First-principles data

formula & space group & functional & remark & result \\
\hline
cubic HgF2(110) deposited on monoclinic ZrMo2O8(001) & - & r2SCAN+rVV10 with HSE06 band edges & - & band offset VBM(film) − VBM(substrate) -0.622 eV; band offset CBM(film) − CBM(substrate) -2.47 eV \\
cubic CdO(100) covered by cubic TiC(100) & - & r2SCAN+rVV10 with HSE06 band edges & this method failed a lab check: a barrier's change between two metals on one substrate & n-SBH -0.753 eV; p-SBH 1.63 eV \\
trigonal MgO2H2(0001) deposited on trigonal BaMg2Bi2(0001), coincidence cell 2 & - & r2SCAN+rVV10 with HSE06 band edges & - & band offset VBM(film) − VBM(substrate) -4.60 eV; band offset CBM(film) − CBM(substrate) 1.37 eV \\
AlTh & Cmcm & r²SCAN & - & average volume per atom 27.0 A^3/atom \\
two-layer CdPSe3 & - & r2SCAN+rVV10 & this method failed a lab check: work of separation & interfacial work of separation 0.250 J/m^2 \\
PbFI/ZrNBr van der Waals heterostructure & - & r2SCAN+rVV10 with HSE06 band edges & - & band offset CBM(top layer) − CBM(bottom layer) 0.240 eV \\
cubic Pt(111) on top of cubic Rb2SnCl6(111) & - & r2SCAN+rVV10 & - & shortest nearest-neighbour distance across the interface 3.02 Å; interfacial dipole energy 1.18 eV \\
Mo3Si/Si(111) Schottky contact & - & r2SCAN with HSE06 band edges & - & n-SBH 0.625 eV; p-SBH 0.494 eV \\